formula & space group & system & method & magnetic moment of Ag [μB] \\
\hline
Ni & No. 225 & silver impurity atom on the (111) facet, top-layer Ag_Ni substitution at the foot of the A step, unreconstructed (557) vicinal with 12.0 Å wide terraces, 1 Ag per 7.3 Å of step & RPBE on rescaled PBEsol geometries & 0.0 \\